{"formula": "Ba3Li4As4", "sg": "Immm, orthorhombic", "case": "(001) facet", "xc": "r²SCAN+rVV10", "surface energy σ [J/m²]": 0.75}
{"formula": "InPS4", "sg": "C2/m, monoclinic", "case": "(111) facet", "xc": "r²SCAN+rVV10", "surface energy σ [J/m²]": 0.22}
{"formula": "RuScH", "sg": "Pmma, orthorhombic", "case": "(010) facet", "xc": "r2SCAN", "surface energy σ [J/m²]": 2.36}
{"formula": "PON", "sg": "I212121", "case": "(101) surface", "xc": "r2SCAN", "surface energy σ [J/m²]": 1.27}